formula	symmetry	case	theory	remark	result	experiment
cubic yttrium(III) oxide	Ia3̄	ε_biax = -1.5% in the (001) plane, all other strains zero	PBE	-	calculated lowest direct band-gap energy E_dir 4.272 eV	unstrained Y2O3 (Ia-3): band gap 5.6 eV (approximate value)
Ga3NSb2	I-4m2	-	LDA	-	N(E) within ~0.2 eV of EF 0.328 states/eV per atom	-
LuPb₂TaO₆	R3	-	PBE	-	conduction-band effective mass 1.03 m₀	-
Bi₂Te₃ (dibismuth tritelluride)	R3̄m	ε_biax = -2.25% in the (0001) plane, all other strains zero	PBEsol	doubtful: the gap is so narrow that the bands may be inverted	hole effective mass (harmonic mean over directions) 0.041 m₀	unstrained Bi2Te3 (R-3m): hole mass 0.21 m_e (300 K)
GeTe (germanium(II) telluride)	-	atomically thin sheet	LDA	-	E_f 0.1 eV atom⁻¹	-
HfS₂ (hafnium(IV) sulfide)	Fm3̄m	-	PET-OMat-S (machine-learned potential)	-	average volume per atom 20 Å^3/atom	-
Li₂TaOsO₆	R3	ε_biax = +2.4% in the (0001) plane, all other strains zero	LDA	-	N(E) within ~0.2 eV of EF 0.553 states/eV per atom; electron spin polarization in an energy window around EF 29.31 %; highest spin magnetic moment among all atomic sites 0.869 μ_B	-
CdHgTe₂	R3m	-	LAK	doubtful: the gap is so narrow that the bands may be crossed or inverted	calculated lowest direct band-gap energy E_dir 0.022 eV	-
Ga₅As₄Sb	Imm2	ε_biax = +1.5% in the (010) plane, all other strains zero	PBEsol	doubtful	strain-induced change in total energy 4.663 meV atom⁻¹	-
Sb₂Te₃ (antimony tritelluride)	-	atomically thin sheet, -1.6% uniaxial strain along the shortest lattice vector	PBE	-	CBM depth below vacuum 4.3 eV	-
Pd₂Ir₂GeSi	P6̄m2	-	PET-OMat-S (machine-learned potential)	-	C11 200.6 GPa; C12 352.4 GPa; C13 128.2 GPa; C33 320.3 GPa; C44 60.04 GPa	-
SnGeBi₂Te₅	Cm	+1.2% uniaxial deformation along [100]	PBEsol	-	calculated band gap Eg 0.0 eV	-
ZrS₂ (zirconium disulphide)	P4₂/nmc	-	PBEsol	-	calculated density 4.293 g/cm3; mean nearest-neighbour distance 2.538 Å; a 4.369 Å; c 6.296 Å; average of the 2 shortest interatomic distances from the S site 2.538 Å	ZrS2 (hexagonal, P-3m1): density 3.82 g/cm³ (theoretical density)
ScPb2SbO6	Fm-3m	+4.5% biaxial strain in the (001) plane	PBEsol	-	average volume per atom 14 Å^3/atom	-
Ga2CO	P-6m2	-	PBEsol	-	N(E) within ~0.2 eV of EF 0.091 states/eV per atom	-
Zn₄InAlO₇	P6₃/mmc	-	SevenNet-l3i5 (machine-learned potential)	-	bulk elastic modulus 146 GPa	-
GaAsS₂Se₂	Pm	-	PET-OMat-S (machine-learned potential)	doubtful: it includes the strain energy of another functional's geometry	E_f -0.1 eV atom⁻¹	-
CsCrP₂Se₇	C2	[100] axis strained by +1%, remaining dimensions unchanged	PBE	-	mean nearest-neighbour distance 2.399 Å; minimum distance from Cr to its nearest neighbors 2.543 Å; longest Cr bond length in the first coordination shell 2.564 Å	-
Sc4GaN5	I4/mmm	-	PET-OMAD-S (machine-learned potential)	-	average volume per atom 11 Å^3/atom	-
Sr₃NiVO₇	I4mm	-	PBE+U	-	highest spin magnetic moment among all atomic sites 1.440 μ_B	-
La₂TiCrCo₁₅	R3m	-	PBE	-	total magnetic moment per atom 0.9 Bohr magnetons per atom	-
Ga₃SbS₄	I4/mmm	under biaxial strain of -4.5% in the (001) plane	PBE	doubtful	N(E) within ~0.2 eV of EF 0.411 states/eV per atom	-
KLaO₂	R3̄m	under biaxial strain of +1.2% in the (101̄0) plane	PBEsol	-	hole effective mass (harmonic mean over directions) 1.595 m₀	-
GeSi₅N₈	I4̄	under biaxial strain of +4.5% in the (100) plane	PBEsol	-	lowest optical phonon frequency at Γ (imaginary shown as negative) 212.7 cm^-1; mean high-frequency relative permittivity 5.121; orientationally averaged refractive index in the long-wavelength limit 2.263	-